DFT results

the IrIn (010) surface in C2/m (6.7-Å-thick slab) was studied in PBEsol, where its work function equals 4.74 eV.

Within PBEsol, the BaPb$_3$ (0001) surface in R-3m (14.3-Å-thick slab) is found to have a work function of 3.20 eV.

the Sr$_2$Pd$_2$Zn$_3$ (110) surface in C2/m (11.4-Å-thick slab) was studied in HSE06, where its work function equals 2.68 eV.

Within LDA, the (100) surface of BaIr2As2 in I4/mmm (8.1 Å film) is found to have a work function of 3.82 eV.

Within HSE06, the Hf$_6$MnZn$_5$ (001) surface in Immm (20.5-Å-thick slab) is found to have a work function of 4.43 eV.

the PuNiC$_2$ (010) surface in Amm2 (6.8-Å-thick slab) was studied in PBEsol+SOC, where its work function equals 3.92 eV.

Within r2SCAN+rVV10, the Zr$_3$PtNi$_2$Zn$_3$ (10-10) surface in P-62m (12.0-Å-thick slab) is found to have a work function of 3.90 eV.

the Pt$_2$CuIn$_4$ (11-20) surface in R-3m (10.7-Å-thick slab) was studied in r2SCAN+SOC, where its work function equals 4.36 eV.

Within r²SCAN, a (11-20) film of In2CoNiSb2 (about 9 Å thick ({110} on the underlying cubic axes), with Au for the outermost Co) (remark: doubtful) is found to have a work function of 4.31 eV.

the Hf$_2$CoSn (100) surface in P2$_1$/m (5.4-Å-thick slab) was studied in r²SCAN, where its work function equals 4.26 eV.

Within r²SCAN, the (110) surface of Co5Pd in P4/mmm (5.4 Å film) is found to have a work function of 4.58 eV.

Within LDA, the (001) surface of Cr2Ta2C3 in C2/m (9.7 Å film) is found to have a work function of 4.24 eV.

Within PBEsol+SOC, the SrAgVTe$_3$ (100) surface in P2$_1$/m (7.6-Å-thick slab) is found to have a work function of 4.51 eV.

Within r²SCAN, the La$_3$InGe (110) surface in Fmmm (5.8-Å-thick slab) is found to have a work function of 2.94 eV.

A sheet of Zr$_4$Se$_3$Te$_5$ in Pm (2 ML) was studied in r2SCAN+D3(BJ), where its work function equals 5.00 eV.

the SrNi$_4$In$_2$ (101) surface in I4/mcm (13.8-Å-thick slab) was studied in r²SCAN, where its work function equals 3.53 eV.

Within TASK, the Hg$_2$As$_3$Br (010) surface in C2/c (9.3-Å-thick slab) is found to have a work function of 5.36 eV.

the Mg$_5$In$_6$Ga (001) surface in Immm (6.7-Å-thick slab) was studied in N12, where its work function equals 3.70 eV.

Within r2SCAN+SOC, the Ta$_3$Ge$_2$ (100) surface in P4/mbm (10.2-Å-thick slab) is found to have a work function of 4.47 eV.

Within r²SCAN, the CoPt$_2$Al$_4$ (0001) surface in R-3m (20.3-Å-thick slab) (remark: doubtful) is found to have a work function of 4.27 eV.

the La$_4$Cu$_2$O (100) surface in I4/mmm (12.3-Å-thick slab) was studied in vdW-DF2, where its work function equals 2.99 eV.

The (11-20) surface of Ni3AuSn6 in R-3m (6.4 Å film) was studied in r2SCAN+rVV10, where its work function equals 4.56 eV.

the Sc$_6$NiZn$_5$ (010) surface in Cmmm (13.9-Å-thick slab) was studied in r²SCAN, where its work function equals 3.84 eV.

the Pt$_2$Cu (100) surface in Cmcm (5.6-Å-thick slab) was studied in HSE06, where its work function equals 5.29 eV.

Within LDA, the (0001) surface of Sc3Rh2 in P-3m1 (11.0 Å film) is found to have a work function of 3.02 eV.

the La$_2$Pd$_6$Al (0001) surface in R-3m (17.4-Å-thick slab) was studied in vdW-DF-C09, where its work function equals 4.21 eV.

The (100) surface of V3W2Mo3 in Immm (6.1 Å film) was studied in HISS, where its work function equals 4.09 eV.

The (10-10) surface of PtCu4Ga in P-3m1 (3.6 Å film) was studied in AM05, where its work function equals 4.38 eV.

Within optB86b-vdW, the (101) surface of Cr2Rh3Zn in P4/mmm (11.3 Å film) (remark: doubtful) is found to have a work function of 4.56 eV.

A (101) film of Pt$_3$Ga (ca. 9 Å thick) was studied in HSE06, where its work function equals 5.12 eV.

Within vdW-DF-cx, the (110) surface of Heusler MnFe2Al in Fm-3m (7.9 Å film) (remark: not the ground state) is found to have a work function of 4.67 eV.

the Ti$_2$ZnSn (100) surface in I4/mmm (8.0-Å-thick slab) was studied in PBEsol, where its work function equals 4.12 eV.